Simulation summary

compound, space group, functional, result
tetragonal AsLaRh, I4₁md, r²SCAN, one-dimensional rms displacement of La atoms at 298 K 0.095 angstrom; one-dimensional rms displacement of Rh atoms at 298 K 0.098 angstrom; one-dimensional rms displacement of As atoms at 298 K 0.091 angstrom
orthorhombic C₄NbTi₃, Cmmm, r²SCAN, one-dimensional rms displacement of Ti atoms at 298 K 0.052 angstrom; one-dimensional rms displacement of Nb atoms at 298 K 0.049 angstrom; one-dimensional rms displacement of C atoms at 298 K 0.057 angstrom
orthorhombic CN₂Zr₃, Immm, r²SCAN, one-dimensional rms displacement of Zr atoms at 298 K 0.052 angstrom; one-dimensional rms displacement of C atoms at 298 K 0.059 angstrom; one-dimensional rms displacement of N atoms at 298 K 0.062 angstrom
monoclinic Cu₂MnS₂Se₂Sn, C2, r²SCAN, one-dimensional rms displacement of Cu atoms at 298 K 0.137 angstrom; one-dimensional rms displacement of Mn atoms at 298 K 0.117 angstrom; one-dimensional rms displacement of Sn atoms at 298 K 0.100 angstrom; one-dimensional rms displacement of Se atoms at 298 K 0.105 angstrom; one-dimensional rms displacement of S atoms at 298 K 0.105 angstrom
CdGaSbTe, R3m, r2SCAN+rVV10, one-dimensional rms displacement of Cd atoms at 298 K 0.152 angstrom; one-dimensional rms displacement of Ga atoms at 298 K 0.122 angstrom; one-dimensional rms displacement of Sb atoms at 298 K 0.115 angstrom; one-dimensional rms displacement of Te atoms at 298 K 0.131 angstrom
orthorhombic CdHg₂SeTe₂, Cmc2₁, r2SCAN+rVV10, one-dimensional rms displacement of Hg atoms at 298 K 0.207 angstrom; one-dimensional rms displacement of Cd atoms at 298 K 0.166 angstrom; one-dimensional rms displacement of Te atoms at 298 K 0.155 angstrom; one-dimensional rms displacement of Se atoms at 298 K 0.143 angstrom
orthorhombic F₃NbO, Aem2, r2SCAN+rVV10, one-dimensional rms displacement of Nb atoms at 298 K 0.077 angstrom; one-dimensional rms displacement of O atoms at 298 K 0.105 angstrom; one-dimensional rms displacement of F atoms at 298 K 0.120 angstrom
monoclinic Br₆CrRh, C2, r2SCAN+U+rVV10, one-dimensional rms displacement of Cr atoms at 298 K 0.103 angstrom; one-dimensional rms displacement of Rh atoms at 298 K 0.096 angstrom; one-dimensional rms displacement of Br atoms at 298 K 0.119 angstrom
monoclinic NSr, C2/m, r²SCAN, one-dimensional rms displacement of Sr atoms at 298 K 0.091 angstrom; one-dimensional rms displacement of N atoms at 298 K 0.106 angstrom
trigonal BaIInO₆, P312, r²SCAN, one-dimensional rms displacement of Ba atoms at 298 K 0.096 angstrom; one-dimensional rms displacement of In atoms at 298 K 0.084 angstrom; one-dimensional rms displacement of I atoms at 298 K 0.074 angstrom; one-dimensional rms displacement of O atoms at 298 K 0.104 angstrom
monoclinic LiMoO₄Rb, Cc, r²SCAN, one-dimensional rms displacement of Rb atoms at 298 K 0.155 angstrom; one-dimensional rms displacement of Li atoms at 298 K 0.137 angstrom; one-dimensional rms displacement of Mo atoms at 298 K 0.111 angstrom; one-dimensional rms displacement of O atoms at 298 K 0.160 angstrom
monoclinic BeCdSe₂, Cm, r²SCAN, one-dimensional rms displacement of Cd atoms at 298 K 0.122 angstrom; one-dimensional rms displacement of Be atoms at 298 K 0.108 angstrom; one-dimensional rms displacement of Se atoms at 298 K 0.098 angstrom